With RPBE + defect scattering theory, we obtain for a Cl interstitial (Cl(i)) in RhSi (P213) (remark: not checked against measurements; only the initial slope, as a whole at.% may add far less; may not be converged with the cell's size; a host atom left its site as it relaxed) a residual resistivity in the dilute limit of 620 μΩ cm per at.%.